r2SCAN on HSE06 geometries run on HfO2 in Pca21, Mg on Hf's site next to N on O's site, charge +2, spin 1/2, on the O site with 3 Hf at a mean 2.10 Å, about C1 symmetry, nucleus: O with 1 N at 1.34 Å, 1 Mg at 2.09 Å and 2 Hf at 2.39 to 2.83 Å, 1.34 Å from the atom with the most spin (remark: the electron may be partly the host's own; in a test radical the isotropic part was over 25% off the all-electron value) finished: Fermi contact hyperfine coupling a_iso of ¹⁷O = -31.5 MHz, axial component of the ¹⁷O hyperfine tensor, (A∥ − A_iso)/2 = -36.0 MHz
DD-PBE0 on HSE06 geometries run on monoclinic zirconia, O-site N paired with O-site Cl, charge +1, spin 1/2, on the O site with 3 Zr at a mean 2.09 Å and the O site with 3 Zr at a mean 2.09 Å, about C1 symmetry, nucleus: O with 4 Zr at 2.19 to 2.31 Å, 2.89 Å from the atom with the most spin (remark: this charge is never the stable one) finished: Fermi contact hyperfine coupling a_iso of ¹⁷O = -6.60 MHz, axial component of the ¹⁷O hyperfine tensor, (A∥ − A_iso)/2 = -2.90 MHz, ¹⁷O nuclear quadrupole coupling e²Qq/h = 0.79 MHz, ∫(ρ↑ − ρ↓) dV over the atom's Voronoi cell = 0.017 electrons
DD-PBE0 on HSE06 geometries run on sapphire (alumina), Al-site Ru, charge +1, spin 1, about C1 symmetry, nucleus: O with 3 Al at 1.88 to 2.05 Å and 1 Ru at 1.99 Å, 1.99 Å from the atom with the most spin finished: Fermi contact hyperfine coupling a_iso of ¹⁷O = -1.65 MHz, axial component of the ¹⁷O hyperfine tensor, (A∥ − A_iso)/2 = -3.68 MHz, ¹⁷O nuclear quadrupole coupling e²Qq/h = 3.56 MHz, ∫(ρ↑ − ρ↓) dV over the atom's Voronoi cell = 0.029 electrons
DD-PBE0 on HSE06 geometries run on magnesium oxide, Mg-site Ag, charge 0, spin 1/2, about D4h symmetry, nucleus: O with 5 Mg at 2.09 to 2.13 Å and 1 Ag at 2.14 Å, 2.14 Å from the atom with the most spin, mean of 2 alike finished: Fermi contact hyperfine coupling a_iso of ¹⁷O = -58.5 MHz, axial component of the ¹⁷O hyperfine tensor, (A∥ − A_iso)/2 = -25.9 MHz, ¹⁷O nuclear quadrupole coupling e²Qq/h = -3.87 MHz, ∫(ρ↑ − ρ↓) dV over the atom's Voronoi cell = 0.148 electrons
HSE06 hybrid DFT run on α-quartz silica in P3_221, No. 154, K at an interstitial site paired with Si-site Ge, charge 0, spin 1/2, about C1 symmetry, nucleus: O with 1 Si at 1.59 Å and 1 Ge at 1.84 Å, 1.84 Å from the atom with the most spin (remark: this charge is never the stable one) finished: Fermi contact hyperfine coupling a_iso of ¹⁷O = -135 MHz, axial component of the ¹⁷O hyperfine tensor, (A∥ − A_iso)/2 = -27.7 MHz, ¹⁷O nuclear quadrupole coupling e²Qq/h = -4.29 MHz, quadrupolar asymmetry parameter η_Q = 0.83, ∫(ρ↑ − ρ↓) dV over the atom's Voronoi cell = 0.170 electrons, local s-channel spin population (PAW-sphere projection) = 0.016 electrons
DD-PBE0 on HSE06 geometries run on HZO in Pc, No. 7, Hf-site Pt, polar orthorhombic phase, Hf and Zr in alternate (001) planes, charge -1, spin 1/2, about C1 symmetry, nucleus: O with 2 Zr at 2.06 to 2.16 Å and 1 Hf at 2.10 Å, 2.63 Å from the atom with the most spin finished: Fermi contact hyperfine coupling a_iso of ¹⁷O = -25.4 MHz, axial component of the ¹⁷O hyperfine tensor, (A∥ − A_iso)/2 = -6.93 MHz, ¹⁷O nuclear quadrupole coupling e²Qq/h = -1.54 MHz, ∫(ρ↑ − ρ↓) dV over the atom's Voronoi cell = 0.047 electrons
HSE06 hybrid DFT run on α-quartz germanium dioxide in P3_121, No. 152, Ge-site P paired with Ge-site Al, charge +1, spin 1/2, about C1 symmetry, nucleus: O with 1 Ge at 1.83 Å and 1 Al at 1.85 Å, with the most spin (remark: HSE06, which gave the structure, may spread the hole too far) finished: Fermi contact hyperfine coupling a_iso of ¹⁷O = -48.1 MHz, axial component of the ¹⁷O hyperfine tensor, (A∥ − A_iso)/2 = -121 MHz, ¹⁷O nuclear quadrupole coupling e²Qq/h = -12.2 MHz, quadrupolar asymmetry parameter η_Q = 0.80, ∫(ρ↑ − ρ↓) dV over the atom's Voronoi cell = 0.806 electrons, local s-channel spin population (PAW-sphere projection) = 0.012 electrons
r2SCAN on HSE06 geometries run on hafnium silicate in I4_1/amd, No. 141, H at an interstitial site paired with Hf-site La, charge +1, spin 1/2, about C1 symmetry, nucleus: O with 1 Si at 1.66 Å and 2 Hf at 2.19 to 2.30 Å, 2.24 Å from the atom with the most spin (remark: the defect's images may have set the spin's place; in a test radical the isotropic part was over 25% off the all-electron value) finished: Fermi contact hyperfine coupling a_iso of ¹⁷O = -66.6 MHz, axial component of the ¹⁷O hyperfine tensor, (A∥ − A_iso)/2 = -56.5 MHz
r2SCAN on HSE06 geometries run on β-Ga2O3 in C2/m, Ca on Ga's site next to Fe on Ga's site, charge +1, spin 3/2, on the Ga site with 6 O at a mean 2.00 Å and the Ga site with 6 O at a mean 2.00 Å, about C1 symmetry, nucleus: O with 1 Fe at 1.91 Å, 2 Ga at 1.91 to 2.08 Å and 1 Ca at 2.35 Å, 1.91 Å from the atom with the most spin (remark: the ground state is unsure; in a test radical the isotropic part was over 25% off the all-electron value) finished: Fermi contact hyperfine coupling a_iso of ¹⁷O = -4.60 MHz, axial component of the ¹⁷O hyperfine tensor, (A∥ − A_iso)/2 = 3.66 MHz